Calculated properties

Within harmonic transition-state theory on rev-vdW-DF2, the reaction Ir(EtCp)(cod)* → Ir(cyclo[CCH2CH2CHCHCH2CH2CH])(EtCp)* + H* on Ir(111) precovered with 1.2 (EtCp) per nm² (1.61 nm² cell, cod: 1,5-cyclooctadiene) (remark: this method missed its lab check on clean surfaces' barriers; any barrier to entering the layer is left out; may be too fast, as any rise to the separated fragments isn't counted) is found to have a log10 of the reaction probability per collision from the gas (300 °C, if the layer doesn't block it) of 0.0. Interstitial O in Ru in P63/mmc (under 1 bar of O2, if no compound forms) was studied in PBEsol on rescaled r2SCAN geometries (remark: the same calculation in r2SCAN missed its lab check on heats of solution), where its log10 of the solubility in O atoms per host atom (100 °C) equals -22.3, its log10 of the solubility in O atoms per host atom (400 °C) equals -14.5 and its log10 of the solubility in O atoms per host atom (800 °C) equals -10.8. An O atom (neighbours Ga at 1.83 Å (which has 4 O), Ga at 1.90 Å (3 O), Zn at 1.93 Å (4 O); 3.5 Å from the defect) at an O vacancy holding one H (charge -1; as H on metal; the missing O was bonded to 2 Ga and 1 Zn; nearest metals Zn at 1.6 Å, Ga at 1.8 Å, Ga at 1.9 Å, Zn at 3.2 Å and In at 3.3 Å) in amorphous InGaZnO4 was studied in HSE06 ΔSCF on r2SCAN geometries (remark: not checked against measurements; a learned potential made the glass; it may ionize in a larger cell; metals trap two of the electrons, and in HSE06 such forms are almost never as stable as charge +1; without the cell's charged background, about 0.2 eV higher per unit of positive charge), where its core-level O 1s binding-energy shift (relative to its element's mean in the defect-free film) equals -0.23 eV. Within ωB97M-V/SMD//B3LYP-D4, the third transition state in the aqueous cleavage of the Si-Ge bond of Si(GeH3)(OH)2-GeH3 (a cluster model of SiGe) by F⁻ with NH4⁺ (3 further explicit waters, etchant at 1 mol/L, its parts already together, associative path; at this point: H transfer) is found to have an intrinsic atomic orbital charge on the central Si of 1.60 e and an intrinsic atomic orbital charge on the leaving Ge of -0.14 e.